Calculated properties

We ran r²SCAN ΔSCF on r²SCAN+rVV10 geometries on a C atom (bonded to 3 H and N; C-N 1.47 Å; one of 2 alike) of intact adsorbed HfCp(NMe2)3 on hydroxylated wz-ZnO(0001) (5.6 μ-OH nm⁻²) (adsorbed at an areal density of 0.92/nm²) (remark: not checked against measurements; the slab has an unscreened polarization field; partly dissociated, with a bond stretched by over 18%; a bond of the surface opens) and found that its core-level C 1s binding-energy shift (relative to C bonded to 3 H and N in gaseous HfCp(NMe2)3) is -2.56 eV, its initial-state part of the C 1s shift (relative to C bonded to 3 H and N in gaseous HfCp(NMe2)3) is -1.26 eV and its final-state (screening) part of the C 1s shift (relative to C bonded to 3 H and N in gaseous HfCp(NMe2)3) is -1.30 eV.

When a C atom (bonded to 1 H at 1.09 Å and 3 Si at 1.84 to 1.95 Å; bonded to the added H; 0.8 Å into the 4H-SiC from the interface at the C face (000-1) of 4H-SiC) at interstitial H (charge -1; 0.2 Å into the amorphous SiO2 from the interface at the C face (000-1) of 4H-SiC) in a stack of 4H-SiC with a nitrided SiO₂ dielectric on its polar faces is calculated with PBEsol ΔSCF on HSE06 geometries (remark: atoms' shifts narrowly missed their lab check; one small model of the interface; atoms move off their sites), the core-level C 1s binding-energy shift (relative to the same atom without the defect) is -2.39 eV, the initial-state part of the C 1s shift (relative to the same atom without the defect) is -2.53 eV and the final-state (screening) part of the C 1s shift (relative to the same atom without the defect) is 0.14 eV.

We ran r²SCAN ΔSCF on r²SCAN+rVV10 geometries on a C atom (in C7H11HfN; bonded to H, 2 C and Hf; one of 5 alike) of the adsorbed product of the step O-H* + O-Hf(C5H5)(NMe2)2* → (O)2Hf(C5H5)(NMe2)* + HNMe2 (earlier: HfCp(NMe2)3 binds at O-H and loses NMe2 as HNMe2) on hydroxylated monoclinic HfO₂(001) surface (7.6 bridging OH/nm²) (adsorbed at an areal density of 0.95/nm²) (remark: not checked against measurements; the product may have lower forms) and found that its core-level C 1s binding-energy shift (relative to C bonded to H, 2 C and Hf in gaseous HfCp(NMe2)3) is -0.14 eV, its initial-state part of the C 1s shift (relative to C bonded to H, 2 C and Hf in gaseous HfCp(NMe2)3) is 0.72 eV and its final-state (screening) part of the C 1s shift (relative to C bonded to H, 2 C and Hf in gaseous HfCp(NMe2)3) is -0.86 eV.

We ran HSE06 ΔSCF on r²SCAN+rVV10 geometries on a C atom (in C5H7O2; bonded to H and 2 C) of reacted acetylacetone (enol) (split into C5H7O2 (on Sn) and H (on O)) on clean rutile SnO₂(110) (adsorbed at an areal density of 0.78/nm²) (remark: not checked against measurements; other products may be lower) and found that its core-level C 1s binding-energy shift (relative to C bonded to H and 2 C in gaseous Hacac) is 0.11 eV.

When a C atom (bonded to 3 H and C; one of 4 alike) of intact adsorbed Si(OEt)4 on clean (110) surface of GaAs (adsorbed at an areal density of 0.74/nm²) is calculated with PBEsol ΔSCF on r²SCAN+rVV10 geometries (remark: not checked against measurements), the core-level C 1s binding-energy shift (relative to C bonded to 3 H and C in gaseous Si(OEt)4) is -0.09 eV.

When a C atom (bonded to 3 H and C; one of 8 alike) of intact adsorbed Hf(OiPr)4 on clean Ru(0001) (adsorbed at an areal density of 0.63/nm²) is calculated with r²SCAN ΔSCF on r²SCAN+rVV10 geometries (remark: not checked against measurements), the core-level C 1s binding-energy shift (relative to C bonded to 3 H and C in gaseous Hf(OiPr)4, after adding the adsorbate-free surface's work function) is -0.63 eV, the initial-state part of the C 1s shift (relative to C bonded to 3 H and C in gaseous Hf(OiPr)4, after adding the adsorbate-free surface's work function) is 1.48 eV and the final-state (screening) part of the C 1s shift (relative to C bonded to 3 H and C in gaseous Hf(OiPr)4, after adding the adsorbate-free surface's work function) is -2.11 eV.

When a C atom (bonded to 3 H and C; one of 4 alike) of intact adsorbed (di-sec-butylamino)silane on clean Cu(111) (adsorbed at an areal density of 1.14/nm²) is calculated with RPBE ΔSCF on r²SCAN+rVV10 geometries (remark: not checked against measurements; the hole is probably overscreened in this small cell), the core-level C 1s binding-energy shift (relative to C bonded to 3 H and C in gaseous SiH3(NsBu2), a mean over 4 such atoms, after adding the adsorbate-free surface's work function) is -0.49 eV.

When a C atom (in C6H18N3Ti; bonded to 3 H and N; one of 6 alike) of the adsorbed product of the step N-H* + Ti(NMe2)4 → N-Ti(NMe2)3* + HNMe2 on β-Si3N4(0001) with 6.0 NH2 and 6.0 NH per nm² (coverage 0.67 per nm²) is calculated with r²SCAN ΔSCF on r²SCAN+rVV10 geometries (remark: not checked against measurements; the product may have lower forms), the core-level C 1s binding-energy shift (relative to C bonded to 3 H and N in gaseous Ti(NMe2)4, a mean over 8 such atoms) is -0.90 eV, the initial-state part of the C 1s shift (relative to C bonded to 3 H and N in gaseous Ti(NMe2)4, a mean over 8 such atoms) is -0.11 eV and the final-state (screening) part of the C 1s shift (relative to C bonded to 3 H and N in gaseous Ti(NMe2)4, a mean over 8 such atoms) is -0.79 eV.

We ran HSE06 ΔSCF on r²SCAN+rVV10 geometries on a C atom (in C5H9O2; bonded to 3 H and C; one of 3 alike) of reacted tBuCOOH (split into C5H9O2 (on Zr) and H (on O)) on hydroxylated monoclinic ZrO₂(1̄11) surface (4.5 bridging OH/nm²) (adsorbed at an areal density of 0.75/nm²) (remark: not checked against measurements; other products may be lower) and found that its core-level C 1s binding-energy shift (relative to C bonded to 3 H and C in gaseous tBuCOOH, a mean over 3 such atoms) is -0.81 eV.

When a C atom (in C12H33HfN4; bonded to 3 H and C; 3.8 Å above the adsorbate-free surface's top heavy atom; one of 3 alike) of reacted Hf(NEtMe)4 (turned into C12H33HfN4 (with H from the slab, on O)) on amorphous Al2O3 with 7.2 OH per nm² (coverage 0.45 per nm²) is calculated with HSE06 ΔSCF on r²SCAN+rVV10 geometries (remark: not checked against measurements; one small patch, and a learned potential made the glass; the surface is metastable, as it has a lower form; other products may be lower), the core-level C 1s binding-energy shift (relative to C bonded to 3 H and C in gaseous Hf(NEtMe)4) is 0.02 eV.

When a C atom (in CH2; bonded to 2 H, and to C and Si of the surface) of reacted CH2 (turned into C2H5 (with CH3 from the slab, on Si)) on trimethylsilylated α-cristobalite SiO₂(101) (2.4 OSiMe3/nm², 2.4 OH/nm²) (adsorbed at an areal density of 0.61/nm²) is calculated with PBEsol ΔSCF on r²SCAN+rVV10 geometries (remark: not checked against measurements; one of several forms of this termination; other products may be lower), the core-level C 1s binding-energy shift (relative to C bonded to 4 H in gaseous CH4) is -1.98 eV.

When a C atom (in C6H18HfN3; bonded to 3 H and N; one of 6 alike) of the adsorbed product of the step N-H* + Hf(NMe2)4 → N-Hf(NMe2)3* + HNMe2 on θ-TaN(0001), with a full layer of NH in the places of the next N (coverage 1.12 per nm²) is calculated with r²SCAN ΔSCF on r²SCAN+rVV10 geometries (remark: not checked against measurements; an idealized termination; the program warned about the relaxation's electronic state; the slab is probably too thin, so it may be 0.4 eV off; the product may have lower forms; the hole is probably overscreened in this small cell), the core-level C 1s binding-energy shift (relative to C bonded to 3 H and N in gaseous Hf(NMe2)4, a mean over 8 such atoms, after adding the adsorbate-free surface's work function) is -2.44 eV and the final-state (screening) part of the C 1s shift (relative to C bonded to 3 H and N in gaseous Hf(NMe2)4, a mean over 8 such atoms, after adding the adsorbate-free surface's work function) is -1.39 eV.

When a C atom (bonded to H and 2 C, and to Mo of the surface; one of 2 alike) of intact adsorbed CoCp2 on clean Mo(110) (adsorbed at an areal density of 0.89/nm²) is calculated with r²SCAN ΔSCF on r²SCAN+rVV10 geometries (remark: not checked against measurements; partly dissociated, with a bond stretched by over 18%), the core-level C 1s binding-energy shift (relative to C bonded to 4 H in gaseous CH4, after adding the adsorbate-free surface's work function) is -2.56 eV, the initial-state part of the C 1s shift (relative to C bonded to 4 H in gaseous CH4, after adding the adsorbate-free surface's work function) is 1.75 eV and the final-state (screening) part of the C 1s shift (relative to C bonded to 4 H in gaseous CH4, after adding the adsorbate-free surface's work function) is -4.31 eV.

We ran r²SCAN ΔSCF on r²SCAN+rVV10 geometries on a C atom (bonded to 3 H and C) of intact adsorbed BuSH on clean Co(0001) (adsorbed at an areal density of 1.19/nm²) (remark: not checked against measurements; at best metastable, as a reacted form is lower; the hole is probably overscreened in this small cell) and found that its core-level C 1s binding-energy shift (relative to C bonded to 3 H and C in gaseous BuSH, after adding the adsorbate-free surface's work function) is -0.65 eV and its final-state (screening) part of the C 1s shift (relative to C bonded to 3 H and C in gaseous BuSH, after adding the adsorbate-free surface's work function) is -1.60 eV.

We ran r²SCAN ΔSCF on substitutional gallium on the silicon site complexed with substitutional sulfur on the carbon site in 4H-SiC (4H polytype, charge +1, on the Si site with 4 C at 1.89 to 1.90 Å and the C site with 4 Si at 1.89 Å, atom: C with 3 Si at 1.85 to 1.86 Å and 1 Ga at 1.95 Å, 1.9 Å from the defect) (remark: such values missed their lab check) and found that its core-level C 1s binding-energy shift (relative to the same site in the perfect crystal) is -0.05 eV, its core-level C 1s binding-energy shift (relative to the mean over C's sites in the perfect crystal) is -0.02 eV, its initial-state part of the C 1s shift (relative to the same site in the perfect crystal) is 0.03 eV and its final-state (screening) part of the C 1s shift (relative to the same site in the perfect crystal) is -0.08 eV.

When a C atom (in C4F6; bonded to F and 2 C, and to Ge of the surface) of reacted hexafluorobutadiene (inserted into a surface Ge-Si bond) on Si₀.₅Ge₀.₅(100) slab with one Si-bound OH and one Ge-bound H per dimer, alternating between the two sides of the row (adsorbed at an areal density of 0.82/nm²) is calculated with HSE06 ΔSCF on r²SCAN+rVV10 geometries (remark: not checked against measurements; one random arrangement of the alloy; other products may be lower), the core-level C 1s binding-energy shift (relative to C bonded to 2 C and F in gaseous C4F6) is -2.54 eV.

We ran PBEsol ΔSCF on r²SCAN+rVV10 geometries on a C atom (in C6H18N3O3Ti; bonded to 3 H and N; one of 5 alike) of the adsorbed product of the step O-Ti(NMe2)3* + O3 → O-Ti(NMe2)2(NMeCH2-OOOH)* (earlier: Ti(NMe2)4 binds at O-H and loses NMe2 as HNMe2) on surface-hydroxylated anatase TiO₂(001) (4.7 OH_t/nm²) (adsorbed at an areal density of 0.78/nm²) (remark: not checked against measurements; the real surface's full reconstruction is left out; the product may have lower forms) and found that its core-level C 1s binding-energy shift (relative to C bonded to 3 H and N in gaseous Ti(NMe2)4, a mean over 8 such atoms) is 0.12 eV.

We ran PBEsol ΔSCF on r²SCAN+rVV10 geometries on a C atom (in C10H8Mg; bonded to H, 2 C and Mg; one of 5 alike) of reacted MgCp2 (split into C10H8Mg (on Ta) and 2 × H (on Ta)) on bare Ta(110) (coverage 0.81 per nm²) (remark: not checked against measurements; other products may be lower) and found that its core-level C 1s binding-energy shift (relative to C bonded to H, 2 C and Mg in gaseous MgCp2, after adding the adsorbate-free surface's work function) is -0.72 eV.

When a C atom (in C3H7O; bonded to H, O and 2 C) of reacted acetone (turned into C3H7O (with H from the slab, on Si)) on hydrogen-passivated Si(111) surface with one H per outermost Si atom (adsorbed at an areal density of 0.87/nm²) is calculated with HSE06 ΔSCF on r²SCAN+rVV10 geometries (remark: not checked against measurements; other products may be lower), the core-level C 1s binding-energy shift (relative to C bonded to O and 2 C in gaseous acetone) is -2.82 eV.

We ran r²SCAN ΔSCF on r²SCAN+rVV10 geometries on a C atom (in C4F4; bonded to 2 F and C, and to Al of the surface) of reacted hexafluorobutadiene (split into 2 × F (on Al) and C4F4 (on Al)) on clean Al(111) (adsorbed at an areal density of 0.91/nm²) (remark: not checked against measurements; other products may be lower) and found that its core-level C 1s binding-energy shift (relative to C bonded to 2 F and C in gaseous C4F6, after adding the adsorbate-free surface's work function) is -4.85 eV, its initial-state part of the C 1s shift (relative to C bonded to 2 F and C in gaseous C4F6, after adding the adsorbate-free surface's work function) is -2.25 eV and its final-state (screening) part of the C 1s shift (relative to C bonded to 2 F and C in gaseous C4F6, after adding the adsorbate-free surface's work function) is -2.60 eV.

We ran r²SCAN ΔSCF on r²SCAN+rVV10 geometries on a C atom (bonded to N and 2 C, and to Ir of the surface; one of 2 alike) of intact adsorbed benzotriazole on clean Ir(111) (adsorbed at an areal density of 0.98/nm²) (remark: not checked against measurements) and found that its core-level C 1s binding-energy shift (relative to C bonded to N and 2 C in gaseous benzotriazole, a mean over 2 such atoms, after adding the adsorbate-free surface's work function) is -0.63 eV, its initial-state part of the C 1s shift (relative to C bonded to N and 2 C in gaseous benzotriazole, a mean over 2 such atoms, after adding the adsorbate-free surface's work function) is 2.30 eV and its final-state (screening) part of the C 1s shift (relative to C bonded to N and 2 C in gaseous benzotriazole, a mean over 2 such atoms, after adding the adsorbate-free surface's work function) is -2.93 eV.